Computed values

| formula | system | theory | remark | ⁸⁹Y Fermi contact coupling a_iso [MHz] | anisotropic ⁸⁹Y hyperfine parameter b (A∥ = a + 2b) [MHz] |
|---|---|---|---|---|---|
| bixbyite yttrium sesquioxide | hydrogen interstitial complexed with the hydrogen interstitial, charge +1, spin 1/2, about C1 symmetry, nucleus: Y with 6 O at 2.28 to 2.30 Å and 1 H at 2.44 Å, 2.44 Å from the atom with the most spin | DFT-HSE06 | this charge is never the stable one; the isotropic part lacks core polarization | 8.91 | -0.28 |